Formula  System  Method  Remark  Result
free-standing wurtzite (P6_3mc) GaN(0001) slab with 6 cation layers  2×2 in-plane cell, positive termination decorated with Cl⁻ and negative termination with H⁺, 2 of each per 35 Å²  r2SCAN+rVV10  not checked against measurements  mean bond length of Cl bound to 1 cation (at the polarization's positive face) 2.19 Å; mean Bader charge of Cl bound to 1 cation (at the polarization's positive face) -0.64 e; mean bond length of Cl bound to 3 cations (at the polarization's positive face) 2.58 Å; mean Bader charge of Cl bound to 3 cations (at the polarization's positive face) -0.62 e; mean bond length of N bound to 4 cations (at the polarization's positive face) 1.96 Å; mean Bader charge of N bound to 4 cations (at the polarization's positive face) -1.59 e
substrate-free ultrathin film of anatase-type TiO2 (parent space group I41/amd, (100) orientation, 8 cation layers)  2×1 supercell of 72 Å², on each face 2 O sites each replaced by 2 Cl  r2SCAN+rVV10  not checked against measurements  mean bond length of Cl bound to 1 cation (at the surface) 2.21 Å; mean Bader charge of Cl bound to 1 cation (at the surface) -0.52 e; mean bond length of Cl bound to 2 cations (at the surface) 2.48 Å; mean Bader charge of Cl bound to 2 cations (at the surface) -0.58 e; mean bond length of O bound to 2 cations (at the surface) 1.81 Å; mean Bader charge of O bound to 2 cations (at the surface) -1.01 e